Calculated properties

Task: estimate the PW91 result for B2 AgCd.
Answer: electronic density of states near the Fermi level (within about 0.2 eV) 0.249 states/eV per atom and Fermi-surface average of v_F 15.35 10⁵ m/s

Task: estimate the PBEsol result for a (001)-oriented surface of OsSbSe [P21/c] (8.9 Å film).
Answer: surface energy per unit area 1.3 J/m²

Task: estimate the PBE result for a (010)-oriented surface of NiPdSi2 [Pmn21] (5.4 Å film).
Answer: surface energy per unit area 1.7 J/m²

Task: estimate the PBE result for a (100)-oriented surface of AgCaNiP2 [I-4m2] (6.1 Å film) (remark: doubtful: it includes the strain energy of another functional's geometry).
Answer: surface energy per unit area 0.9 J/m²

Q: What does PBE give for Ta substituting for W in WReO6 [P4/mmm] (1 in 4) (remark: doubtful: it includes the strain energy of another functional's geometry)?
A: The ΔE_sub is -1.6 eV.

Q: What does LDA give for an ultrathin sheet of nickel(II) metavanadate [C2/m] (1 layer)?
A: The maximum spin magnetic moment on a single atom is 1.454 Bohr magnetons.

Q: What does HSEsol give for MgCd4ZnSe6 [Cm]?
A: The calculated largest spacing between adjacent energy levels near the Fermi level is 1.856 eV and the calculated energy separation between the highest filled and lowest empty states is 1.856 eV.

Task: estimate the r2SCAN+rVV10 result for an ultrathin sheet of indium(II) sulfide [P63/mmc] (1 layer).
Answer: electron affinity χ 4.3 eV